DFT-r2SCAN predicts that Sc4ZrN4 (space group I4/m) has a volume of 12.9 A^3/atom.
r²SCAN+rVV10 gives WRe3ON7H4 (space group Pm) a volume of 9.1 A^3/atom.
DFT-r2SCAN gives NiHf2S4 (space group P-1) a volume of 18.9 A^3/atom.
DFT-r2SCAN gives TiGe (space group P2_13) a volume of 16.3 A^3/atom.
DFT-r2SCAN predicts that BaWS4 (space group Pnma) has a volume of 28.5 A^3/atom.
DFT-HSE06 gives GaAl2BO6 (space group Pnma) a volume of 8.5 A^3/atom.
PBE0 predicts that Ba23Sr6BeO30 (space group P1) has a volume of 20.1 A^3/atom.
DFT-r2SCAN gives V4AlC3 MAX phase (space group P6_3/mmc) a volume of 10.4 A^3/atom.
DFT-PBEsol gives ZrTiGeO6 (space group P321) a volume of 10.7 A^3/atom.
DFT-r2SCAN gives TaNbCu2Al2 (space group Amm2) a volume of 14.4 A^3/atom.
r²SCAN+D4 gives Li2YBiTe (space group P-3m1) a volume of 26.4 A^3/atom.
DFT-r2SCAN predicts that ScHf6Sn2N6 (space group R-3m) has a volume of 13.9 A^3/atom.